{"formula": "Zn3Mn9O16", "sg": "#115", "xc": "r²SCAN+U", "cell volume per atom [Å³ per atom]": 10.9}
{"formula": "Zr3NbC4", "sg": "#166", "case": "isolated Bi impurity", "xc": "DFT-r2SCAN", "solution energy of Bi relative to its pure element [eV]": 5.59, "enthalpy of solution of Bi at saturation [eV]": 5.59, "volume change per Bi solute atom [Å3]": 11.0}
{"formula": "Ba3(PO4)2", "sg": "R-3m", "case": "(0001) surface", "xc": "DFT-r2SCAN", "electron affinity (semilocal DFT) [eV]": -1.46, "depth of the valence band maximum below the vacuum level in semilocal DFT [eV]": 4.48}
{"formula": "CuAlP2S6", "sg": "#146", "xc": "derived from HSE06, and from the study of doping limits (r²SCAN+rVV10, against HSE06's band edges)", "energy difference between the n-type and p-type doping limits [eV]": 0.24}
{"formula": "Sm3BiO6", "sg": "#206", "xc": "DFT-HSE06", "remark": "4f levels left out", "computed smallest valence-to-conduction band separation at the same k-point [eV]": 3.52}
{"formula": "Pt7CdGe2", "sg": "I4/mmm", "xc": "DFT-r2SCAN", "computed band gap Eg [eV]": 0.00}
{"formula": "Zr3PtC", "sg": "#62", "xc": "DFT-r2SCAN", "total magnetic moment per atom [μB/atom]": 0.00}
{"formula": "SrFeTeO6", "sg": "#5", "xc": "r²SCAN+U", "ρ [g cm⁻³]": 4.93, "ΔE vs. competing phases [meV/atom]": 17}
{"formula": "Ga5As3Te3", "sg": "#8", "xc": "DFT-HSE06", "computed band gap Eg [eV]": 0.86}
{"formula": "La2WN3", "sg": "#12", "xc": "DFT-r2SCAN", "ρ [g cm⁻³]": 8.93, "ΔE vs. competing phases [meV/atom]": 54, "cohesive energy Ec [eV/atom]": 6.33, "density of states at the Fermi level [per eV per atom]": 0.39}
{"formula": "Nd5Ir3", "sg": "#130", "xc": "DFT-r2SCAN", "cell volume per atom [Å³ per atom]": 25.9}
{"formula": "CaYO2(O2)", "sg": "Cm", "xc": "r²SCAN, with HSE06's ε∞", "frequency of the highest optical mode at the Γ point (LO–TO splitting included) [cm-1]": 1199}